{"compound": "barium-doped tetragonal ZrO2 (space group P42/nmc) with Ba on 3.12% of its cation sites and compensating vacancies on 1.56% of its O sites", "system": "in-plane lattice fixed to the polar phase's (111) plane at -3% biaxial strain, most stable orientation of this phase, one Zr31BaO63 special quasirandom structure", "method": "r2SCAN+rVV10", "remark": "this method missed its lab check; the tetragonal cell is distorted, and is tetragonal only on average", "energy relative to the polar Pca21 film [meV per formula unit]": -38.0}
{"compound": "P21/c monoclinic phase of Hf0.5Zr0.5O2 with Ti dopants occupying 6.25% of cation sites", "system": "in-plane lattice fixed to the polar phase's (111) plane at -2% biaxial strain, most stable orientation of this phase, one Hf15Zr15Ti2O64 special quasirandom structure", "method": "r2SCAN", "remark": "not checked against measurements; the monoclinic phase is strongly distorted", "energy relative to the polar Pca21 film [meV per formula unit]": -21.8}
{"compound": "Y-doped antipolar orthorhombic Pbca Hf0.5Zr0.5O2 with 6.25% Y on the cation sites and 1.56% charge-compensating O vacancies on the O sites", "system": "in-plane lattice fixed to the polar phase's (001) plane at +2% biaxial strain, most stable orientation of this phase, one Hf15Zr15Y2O63 special quasirandom structure", "method": "r2SCAN+rVV10", "remark": "not checked against measurements", "energy relative to the polar Pca21 film [meV per formula unit]": -22.3}
{"compound": "magnesium-doped tetragonal HfO2 (space group P42/nmc) with Mg on 3.12% of its cation sites and compensating vacancies on 1.56% of its O sites", "system": "in-plane lattice fixed to the polar phase's (111) plane at +3% biaxial strain, most stable orientation of this phase, one Hf31MgO63 special quasirandom structure", "method": "PBEsol", "remark": "the same calculation in r2SCAN+rVV10 missed its lab check; the tetragonal cell is distorted, and is tetragonal only on average", "energy relative to the polar Pca21 film [meV per formula unit]": -1.3}
{"compound": "antipolar orthorhombic (Pbca) ZrO2 with Gd on 6.25% of the cation sites and compensating vacancies on 1.56% of the O sites", "system": "clamped to the polar phase's (111) plane at +2% biaxial strain, in its own lowest orientation, one quasi-random Zr30Gd2O63 cell", "method": "PBEsol", "remark": "not checked against measurements", "energy relative to the polar Pca21 film [meV per formula unit]": -3.7}
{"compound": "polar Pca2₁ ZrO2 containing Sr on 3.12% of cation sites together with compensating O-site vacancies on 1.56% of O sites", "system": "in-plane lattice fixed to the polar phase's (111) plane at +1% biaxial strain, most stable orientation of this phase, one Zr31SrO63 special quasirandom structure", "method": "r2SCAN+rVV10", "remark": "not checked against measurements", "energy relative to the polar Pca21 film [meV per formula unit]": 0.0}
{"compound": "polar Pca2₁ ZrO2 containing Al on 6.25% of cation sites together with compensating O-site vacancies on 1.56% of O sites", "system": "in-plane lattice fixed to the polar phase's (001) plane at +1% biaxial strain, most stable orientation of this phase, one Zr30Al2O63 special quasirandom structure", "method": "r2SCAN", "remark": "not checked against measurements", "energy relative to the polar Pca21 film [meV per formula unit]": -4.4}
{"compound": "antipolar orthorhombic (Pbca) Hf0.5Zr0.5O2 with Ce on 6.25% of the cation sites", "system": "clamped to the polar phase's (111) plane at +1% biaxial strain, in its own lowest orientation, one quasi-random Hf15Zr15Ce2O64 cell", "method": "LDA", "remark": "not checked against measurements", "energy relative to the polar Pca21 film [meV per formula unit]": -10.2}